Simulation summary

When an unsupported 8-cation-layer (101) slab cleaved from ferroelectric o-HfO₂ (Pca21) (polar axis c, with 1 H2O taken up on each face per 36 Å² cell) is calculated with r²SCAN+rVV10 (remark: not checked against measurements; the bare film is only metastable; it may have no barrier to the lower form; sensitive to the arrangement of H; only metastable), the change in ionisation energy from the bare film (from the bulk band edge, mean of both faces) is 0.23 eV.